Computed values

r2SCAN predicts that Ti3W5Ir2 (001) in P4/mmm has a surface energy per unit area of 2.6 J m-2.
PBEsol+DMFT at 600 K with a fixed double counting, paramagnetic gives K2Cu4Fe2S5 in I4/mmm (double counting: fixed, bands: pbesol, kelvin: 600) a band gap of the paramagnetic state from DMFT of 0.0 eV, a DMFT quasiparticle mass enhancement m*/mb of 1.19, a Sommerfeld parameter γ per f.u. in dynamical mean-field theory (DMFT) of 11.4 mJ/(mol K²), a largest PM-state long-lived site magnetic moment along one axis calculated with DMFT of 0.26 Bohr magnetons and a largest instantaneous local magnetic moment along one axis from DMFT of 1.84 Bohr magnetons.
r2SCAN+U predicts that Ho5Cr2O12 in C2 has a formation enthalpy of -3.4 eV per atom.
r2SCAN+rVV10 predicts that Na4MgWO6 (10-1) in C2 has a surface energy per unit area of 1.0 J m-2.
r2SCAN+rVV10 predicts that ZrAsF in P2_1/c has a formation enthalpy of -2.3 eV per atom.
r2SCAN predicts that Ca3RhBi3 in Pmn2_1 has a crystal density of 6.99 g/cm³, a signed distance to the hull of all other phases (positive above) of 48 meV atom⁻¹, an energy of cohesion of 3.43 eV per atom and a DOS(EF) of 0.31 per eV per atom.
r2SCAN gives InZrN in P4/nmm a formation enthalpy of -1.3 eV per atom.
r2SCAN predicts that Mn4Ir3Ga (112) in I-4m2 has a WF of 4.3 eV.
r2SCAN+rVV10 gives BiScTe3 in P6_3mc a crystal density of 6.49 g/cm³, a signed distance to the hull of all other phases (positive above) of 28 meV atom⁻¹ and an energy of cohesion of 3.68 eV per atom.
r2SCAN+rVV10 gives Gd2SnO5 in P2_1/c a theoretical band-gap energy of 3.9 eV.
r2SCAN predicts that In2AlO4 in P-1 has a net magnetization of 0.0 μ_B/atom.
r2SCAN gives ordered Mg2.5Zn0.5Ti2VN6 in C2/m a formation enthalpy of -1.3 eV per atom.
r2SCAN+rVV10 predicts that Rh2WO7 in Pc (remark: the magnetic order is undecided) has a largest atomic magnetic moment of 0.42 Bohr magnetons, a saturation magnetization of 0.15 T, a magnitude of the spin polarisation of the Fermi-level density of states of 9 % and a FM stabilisation energy against the most favourable competing order of 0.0 meV per magnetic atom.
the learned potential PET-MAD, at its own relaxed structure and not DFT's predicts that In2O in P-3m1 has an equilibrium volume predicted by a machine-learned interatomic potential of 19.68 Å^3/atom, a ML-potential energy of formation for structures optimised with the same potential of -0.737 eV per atom and an energy relative to competing phases from a machine-learning potential at its own optimized geometries of 293 meV atom⁻¹.
r2SCAN predicts that In4Si in R-3m has a crystal density of 6.19 g/cm³, an energy of cohesion of 2.71 eV per atom and a DOS(EF) of 0.43 per eV per atom.
r2SCAN gives Zn2O in P-4m2 a net magnetization of 0.0 μ_B/atom.
r2SCAN+U gives Li2Mn3Rh2O10 in I4_1 a shear modulus G of 64 GPa and an E of 166 GPa.
r2SCAN+rVV10 gives Sn2Se7 in P-31m (no spin) a volume of 26 Å^3/atom.
r2SCAN+rVV10 gives Rh2ZrS5 in Cmcm a theoretical band-gap energy of 0.0 eV.
r2SCAN+rVV10 predicts that GaSi2Sb in Pmn2_1 has a crystal density of 4.30 g/cm³, an energy of cohesion of 3.89 eV per atom and a DOS(EF) of 0.018 per eV per atom.
r2SCAN+rVV10 gives Ti4CO2 in C2/c a crystal density of 5.14 g/cm³, a signed distance to the hull of all other phases (positive above) of 75 meV atom⁻¹, an energy of cohesion of 6.68 eV per atom and a DOS(EF) of 0.53 per eV per atom.
r2SCAN+U+rVV10 gives TiAsO3 in P-1 (remark: the magnetic order is undecided) a net magnetization of 0.2 μ_B/atom.
r2SCAN+rVV10 predicts that TaTe4 in P4/nbm has a crystal density of 7.83 g/cm³, an energy of cohesion of 3.85 eV per atom and a DOS(EF) of 0.448 per eV per atom.
r2SCAN predicts that ScVCoB6 in P2/m has a shear modulus G of 193 GPa and an E of 449 GPa.